According to PBEsol on HSE06 geometries, the chromium–tin complex (Cr_i–Sn_Si) in Si (charge +1, spin 5/2, about C2v symmetry, nucleus: Si with 3 Si at 2.32 to 2.39 Å, 1 Cr at 2.51 Å and 1 Sn at 2.61 Å, 2.51 Å from the atom with the most spin, mean of 2 alike) (remark: the isotropic part lacks core polarization) has an A_iso(²⁹Si) of 3.64 MHz and an anisotropic part b of the silicon-29 hyperfine interaction (where A∥ = a + 2b) of 1.20 MHz. At the DD-PBE0 on HSE06 geometries level, a cobalt interstitial defect (Co_i) in zinc-blende Si0.5Ge0.5 (an ordered alloy, charge 0, spin 3/2, about Td symmetry, nucleus: Si with 4 Ge at 2.40 Å, 4.61 Å from the atom with the most spin, mean of 12 alike) (remark: the isotropic part lacks core polarization) shows an A_iso(²⁹Si) of -3.09 MHz and an anisotropic part b of the silicon-29 hyperfine interaction (where A∥ = a + 2b) of -0.60 MHz. At the HSE level, the lanthanum–lanthanum complex (La_Zr–La_Zr) in ZrSiO4 (I4_1/amd) (charge +2, spin 2, about C2 symmetry, nucleus: Si with 4 O at 1.60 to 1.65 Å, 1.65 Å from the atom with the most spin, mean of 2 alike) (remark: the defect's images may have set the spin's place; the isotropic part lacks core polarization) shows an A_iso(²⁹Si) of 6.79 MHz and an anisotropic part b of the silicon-29 hyperfine interaction (where A∥ = a + 2b) of -0.27 MHz. According to PBEsol on HSE06 geometries, B on C's site next to P on C's site in 4H-SiC (P63mc) (4H polytype, charge +1, spin 1/2, on the quasi-cubic site of C and the quasi-cubic site of C, about C1 symmetry, nucleus: Si with 3 C at 1.87 to 1.88 Å and 1 B at 2.01 Å, 2.01 Å from the atom with the most spin) (remark: the isotropic part lacks core polarization) has an A_iso(²⁹Si) of -33.7 MHz and an anisotropic part b of the silicon-29 hyperfine interaction (where A∥ = a + 2b) of -16.4 MHz. At the HSE level, the silicon–silicon complex (Si_Al–Si_Al) in sapphire (Al2O3) (charge -1, spin 1/2, about C3 symmetry, nucleus: Si with 3 O at 1.63 Å and 1 Si at 2.15 Å, part of the defect, 2.15 Å from the atom with the most spin) (remark: this charge is never the stable one; the isotropic part lacks core polarization) shows an A_iso(²⁹Si) of -7.47 MHz and an anisotropic part b of the silicon-29 hyperfine interaction (where A∥ = a + 2b) of -1.17 MHz. According to r2SCAN on HSE06 geometries, Al on Si's site next to P on Si's site in HfSiO4 (I41/amd) (charge -1, spin 1/2, about C1 symmetry, nucleus: Si with 4 O at 1.62 to 1.63 Å, 5.5 Å from the atom with the most spin) (remark: this charge is never the stable one; the isotropic part lacks core polarization) has an A_iso(²⁹Si) of -1.80 MHz and an anisotropic part b of the silicon-29 hyperfine interaction (where A∥ = a + 2b) of -0.22 MHz. According to HSE, C on N's site next to N on O's site in Si2N2O (Cmc21) (charge +1, spin 1/2, about C1 symmetry, nucleus: Si with 1 O at 1.64 Å, 2 N at 1.70 to 1.71 Å and 1 C at 2.02 Å, 3.15 Å from the atom with the most spin) (remark: the isotropic part lacks core polarization) has an A_iso(²⁹Si) of -70.8 MHz and an anisotropic part b of the silicon-29 hyperfine interaction (where A∥ = a + 2b) of -10.1 MHz. At the HSE level, a substitutional selenium impurity at the nitrogen site (Se_N) in β-Si3N4 (charge -2, spin 1/2, on the N site with 3 Si at a mean 1.74 Å, about C1 symmetry, nucleus: Si with 4 N at 1.71 to 1.74 Å, 3.02 Å from the atom with the most spin) (remark: this charge is never the stable one; the isotropic part lacks core polarization) shows an A_iso(²⁹Si) of -60.3 MHz and an anisotropic part b of the silicon-29 hyperfine interaction (where A∥ = a + 2b) of -3.14 MHz. According to DD-PBE0 on HSE06 geometries, S on O's site next to Si on Hf's site in monoclinic HfO2 (P21/c) (charge -1, spin 1/2, on the O site with 4 Hf at a mean 2.20 Å, about C1 symmetry, nucleus: Si with 3 O at 1.66 to 1.70 Å and 1 S at 2.26 Å, part of the defect and with the most spin) (remark: this charge is never the stable one; the isotropic part lacks core polarization) has an A_iso(²⁹Si) of -1276 MHz and an anisotropic part b of the silicon-29 hyperfine interaction (where A∥ = a + 2b) of -38.2 MHz. At the PBEsol on HSE06 geometries level, the sulfur–germanium complex (S_O–Ge_Si) in alpha-quartz SiO2 (charge +1, spin 1/2, about C1 symmetry, nucleus: Si with 3 O at 1.58 to 1.59 Å and 1 S at 2.18 Å, 2.18 Å from the atom with the most spin) (remark: the isotropic part lacks core polarization) shows an A_iso(²⁹Si) of 17.9 MHz and an anisotropic part b of the silicon-29 hyperfine interaction (where A∥ = a + 2b) of 0.38 MHz. According to HSE, the carbon–silicon complex (C_i–Si_C) in cubic diamond (C) (charge +1, spin 1/2, about Cs symmetry, nucleus: Si with 4 C at 1.74 to 1.78 Å, part of the defect, 2.33 Å from the atom with the most spin) (remark: the isotropic part lacks core polarization) has an A_iso(²⁹Si) of 0.55 MHz and an anisotropic part b of the silicon-29 hyperfine interaction (where A∥ = a + 2b) of -1.31 MHz.